With HSEsol, we obtain for InGa2AlTe4 [P3m1] a calculated bandgap of 0.74 eV.